With r²SCAN+rVV10, we obtain for the reaction [C2H4S2]H* + Hf(NMe2)4 → [C2H4S2]Hf(NMe2)3* + HNMe2 (Hf(NMe2)4 = tetrakis(dimethylamido)hafnium) at a full inhibitor layer of 1,2-ethanedithiol (bound by ethanedithiol + OH* → C2H5S2* + H2O; 3.3 per nm²), less one molecule per cell, on amorphous HfO2 with 6.7 OH per nm² (1.19 nm² cell) (remark: one patch of a glass that a learned potential made) a Bader charge of the reacting S atom at the transition state of -0.38 e, a Bader charge of the reacting H atom at the transition state of 0.25 e, a Bader charge of the reacting Hf atom at the transition state of 2.42 e and a Bader charge of the reacting N atom at the transition state of -1.23 e.
Calculations on bis(cyclopentadienyl)dihydridomolybdenum adsorbed on a full inhibitor layer of aniline (bound by aniline → C6H6N* + ½ H2; 2.7 per nm²), less one molecule per cell, on bare (110) face of tungsten (supercell area of 1.48 nm²) with r²SCAN+rVV10 (remark: not checked against measurements) yield a molecular adsorption energy (negative if bound) of -1.76 eV.
Calculations on the reaction C2F3O2* → CF3* + CO2 at a full inhibitor layer of CF3COOH (bound by CF3COOH → C2O2F3* + ½ H2; 5.6 per nm²) on clean (100) surface of TiN (supercell area of 1.78 nm²) with rev-vdW-DF2//r²SCAN+rVV10 (remark: r2SCAN+rVV10 missed its lab check on layers' densities and losses) yield a reaction energy (to the adsorbed products) of 1.94 eV, a reaction energy (to the separated products) of 2.18 eV and a desorption energy of the gaseous product of 0.24 eV.
Calculations on bis(1-dimethylamino-2-propoxo)nickel adsorbed on a full inhibitor layer of (dimethylamino)trimethylsilane (bound by SiMe3(NMe2) + H* → SiC3H9* + C2H7N; 2.8 per nm²), less one molecule per cell, on a-SiO2 (4.1 OH/nm²) (supercell area of 1.45 nm²) with transition-state theory on rev-vdW-DF2//r²SCAN+rVV10 (remark: not checked against measurements; one patch of a glass that a learned potential made; the slab has a lower form; with estimated vibrations) yield a Arrhenius activation energy of molecular desorption (250 °C) of 0.68 eV, a log10 of the rate constant of molecular desorption in s⁻¹ (150 °C) of 10.9 and a log10 of the rate constant of molecular desorption in s⁻¹ (250 °C) of 12.5.
With transition-state theory on r²SCAN+rVV10, we obtain for the reaction NiCp2 → C10H9Ni* + H* (by C-H scission; NiCp2 = bis(cyclopentadienyl)nickel) at a full inhibitor layer of (dimethylamino)trimethylsilane (bound by SiMe3(NMe2) → SiC5H14N* + ½ H2; 1.9 per nm²) on bare (0001) face of ruthenium (1.57 nm² periodic slab, gas held at 10 Pa) (remark: not checked against measurements; assumes that the H is carried off; from a constrained structure, not a true saddle; the inhibitors move aside, over an unknown barrier; the top may be a constrained point on the way into the layer; with estimated vibrations) a log10 of the net rate per site in s⁻¹, ignoring competing reactions (150 °C) of -4.6, a log10 of the net rate per site in s⁻¹, ignoring competing reactions (250 °C) of -3.9 and a log10 of the net rate per site in s⁻¹, ignoring competing reactions (350 °C) of -3.3.
Calculations on bis(ethylcyclopentadienyl)ruthenium adsorbed on a full inhibitor layer of imidazole (bound by imidazole → C3H3N2* + ½ H2; 6.1 per nm²) on bare (111) face of copper (supercell area of 1.48 nm²) with transition-state theory on r²SCAN+rVV10 (remark: not checked against measurements; with estimated vibrations) yield a Arrhenius activation energy of molecular desorption (250 °C) of 0.57 eV, a log10 of the prefactor of molecular desorption in s⁻¹ (250 °C) of 18.2, a log10 of the rate constant of molecular desorption in s⁻¹ (150 °C) of 11.4 and a log10 of the rate constant of molecular desorption in s⁻¹ (250 °C) of 12.7.